Computed values

Calculations on dicalcium cuprate (Ca2CuO3) [Immm] with PW91 yield a D(E) averaged from about 0.2 eV below to about 0.2 eV above EF of 0.120 states/eV per atom. With GGA-PBEsol, we obtain for Hf3 N2 S3 [P-62m] a D(E) averaged from about 0.2 eV below to about 0.2 eV above EF of 0.193 states/eV per atom. Calculations on Ag1 Co1 Cu6 [P4/mmm] with optB88-vdW (remark: doubtful) yield a D(E) averaged from about 0.2 eV below to about 0.2 eV above EF of 0.475 states/eV per atom and a spin polarization ratio near the Fermi energy of -47.88 %. Calculations on TiTaCN [R3m] (at 2 GPa) with LDA yield a D(E) averaged from about 0.2 eV below to about 0.2 eV above EF of 0.319 states/eV per atom and a mean Fermi speed of 6.980 10⁵ m/s. Calculations on rock-salt LaS [Fm-3m] with GGA-PBE yield a D(E) averaged from about 0.2 eV below to about 0.2 eV above EF of 0.579 states/eV per atom and a mean Fermi speed of 6.894 10⁵ m/s. With r²SCAN, we obtain for N3 Ti1 V1 Zr1 [P3m1] (+1.6% [1-100] uniaxial strain) a D(E) averaged from about 0.2 eV below to about 0.2 eV above EF of 0.512 states/eV per atom, an elastic strain energy of 2.863 meV atom⁻¹ and a uniaxial stress σ (positive in tension) of 5.742 GPa. With r2SCAN+rVV10, we obtain for Ir1 O4 Pt1 [P-3m1] ((0001) plane strained biaxially by -1.6%) a D(E) averaged from about 0.2 eV below to about 0.2 eV above EF of 0.421 states/eV per atom, an elastic strain energy of 8.906 meV atom⁻¹ and a mean in-plane stress (negative in compression) of -7.883 GPa. With vdW-DF-cx, we obtain for 1T-titanium(IV) selenide [P-3m1] ((0001) plane strained biaxially by -1%) a D(E) averaged from about 0.2 eV below to about 0.2 eV above EF of 0.292 states/eV per atom, a mean Fermi speed of 3.913 10⁵ m/s, an elastic strain energy of 2.027 meV atom⁻¹ and a mean in-plane stress (negative in compression) of -1.377 GPa. With PBE+SOC, we obtain for C1 Ge3 [P-4m2] a D(E) averaged from about 0.2 eV below to about 0.2 eV above EF of 0.081 states/eV per atom. Calculations on C1 N4 Nb4 Ti1 [R3m] with LDA yield a D(E) averaged from about 0.2 eV below to about 0.2 eV above EF of 0.444 states/eV per atom. Calculations on TaMoSe3Te [P3m1] (-1.5% uniaxial strain along [1-100], other dimensions held) with r2SCAN+rVV10 yield a D(E) averaged from about 0.2 eV below to about 0.2 eV above EF of 0.564 states/eV per atom. Calculations on C3 Hf2 Ta1 [Immm] with SCAN yield a D(E) averaged from about 0.2 eV below to about 0.2 eV above EF of 0.212 states/eV per atom. Calculations on A15 Nb3Pb with LDA (remark: doubtful: the average over energy may be far from the value at the Fermi level itself, and can even change the other way) yield a D(E) averaged from about 0.2 eV below to about 0.2 eV above EF of 1.418 states/eV per atom. Calculations on B2 SrCd with PBEsol+D3(BJ) yield a D(E) averaged from about 0.2 eV below to about 0.2 eV above EF of 0.645 states/eV per atom and a mean Fermi speed of 5.970 10⁵ m/s. With GGA-PBEsol, we obtain for a sheet of WNbTe4 a D(E) averaged from about 0.2 eV below to about 0.2 eV above EF of 0.674 states/eV per atom. With r²SCAN, we obtain for Au1 Li1 Sn2 [P-3m1] (-1.5% strain along [0001], no Poisson relaxation) a D(E) averaged from about 0.2 eV below to about 0.2 eV above EF of 0.333 states/eV per atom and a mean Fermi speed of 10.21 10⁵ m/s. With rSCAN, we obtain for Hg1 Pb4 Pt1 [I422] a D(E) averaged from about 0.2 eV below to about 0.2 eV above EF of 0.381 states/eV per atom. Calculations on Pt3 Se5 Te1 [P31m] (+1.5% [11-20] uniaxial strain) with LDA yield a D(E) averaged from about 0.2 eV below to about 0.2 eV above EF of 0.295 states/eV per atom. Calculations on L12 TiPt3 [Pm-3m] with r²SCAN yield a D(E) averaged from about 0.2 eV below to about 0.2 eV above EF of 0.352 states/eV per atom, a mean Fermi speed of 2.843 10⁵ m/s, a modulus of rigidity (Hill average) of 119.0 GPa, a polycrystalline Young's modulus (Hill) of 309.6 GPa, a second-order elastic constant C11 of 374.5 GPa and a second-order elastic constant C12 of 200.5 GPa. With r²SCAN, we obtain for Mg7 Ta1 [Fm-3m] (remark: doubtful) a D(E) averaged from about 0.2 eV below to about 0.2 eV above EF of 0.335 states/eV per atom. With GGA-PBE, we obtain for Fe2 Sb2 Y1 [I4/mmm] a D(E) averaged from about 0.2 eV below to about 0.2 eV above EF of 0.689 states/eV per atom, a spin polarization ratio near the Fermi energy of -45.06 % and a maximum atom-resolved spin moment of 2.598 μ_B. With GGA-PBEsol, we obtain for a two-dimensional (2D) nanosheet of Mn2 S2 Se1 a D(E) averaged from about 0.2 eV below to about 0.2 eV above EF of 0.480 states/eV per atom and a maximum atom-resolved spin moment of 3.666 μ_B. Calculations on NbRuNiSi2 [I-4m2] (on the lattice of ZrRuNiSi2) with GGA-PBEsol yield a D(E) averaged from about 0.2 eV below to about 0.2 eV above EF of 0.596 states/eV per atom. Calculations on SrTiNi2Zn [Amm2] (+2% biaxial strain in the (001) plane, other dimensions held) with r²SCAN yield a D(E) averaged from about 0.2 eV below to about 0.2 eV above EF of 0.828 states/eV per atom, an elastic strain energy of 4.131 meV atom⁻¹ and a mean in-plane stress (negative in compression) of 2.027 GPa. With WC, we obtain for Al4 Ba1 [I4/mmm] a D(E) averaged from about 0.2 eV below to about 0.2 eV above EF of 0.267 states/eV per atom. With LDA (VWN), we obtain for Re1 S4 Zn1 [P2/m] a D(E) averaged from about 0.2 eV below to about 0.2 eV above EF of 0.460 states/eV per atom. With GGA-PBE, we obtain for Ge1 Ni2 Pt2 Si3 [Pm] (+3.6% [001] uniaxial strain) a D(E) averaged from about 0.2 eV below to about 0.2 eV above EF of 0.304 states/eV per atom, an elastic strain energy of 9.046 meV atom⁻¹ and a uniaxial stress σ (positive in tension) of 5.557 GPa. Calculations on ordered Zr0.5Ti0.5N [R-3m] with GGA-PBEsol yield a D(E) averaged from about 0.2 eV below to about 0.2 eV above EF of 0.404 states/eV per atom. Calculations on ordered Si2.5Ge0.5C2 [Imm2] with LDA yield a D(E) averaged from about 0.2 eV below to about 0.2 eV above EF of 0.081 states/eV per atom. Calculations on dititanium trioxide (Ti2O3) [R-3c] (in the In2O3 lattice) with revPBE (remark: doubtful) yield a D(E) averaged from about 0.2 eV below to about 0.2 eV above EF of 0.145 states/eV per atom. With GGA-PBEsol, we obtain for Nb2 S5 [I4/mmm] (7.5 GPa) a D(E) averaged from about 0.2 eV below to about 0.2 eV above EF of 0.375 states/eV per atom. With AM05, we obtain for Hf1 N3 Ti1 Zr1 [P3m1] (+2.25% biaxial (0001) strain at constant perpendicular cell length) a D(E) averaged from about 0.2 eV below to about 0.2 eV above EF of 0.357 states/eV per atom.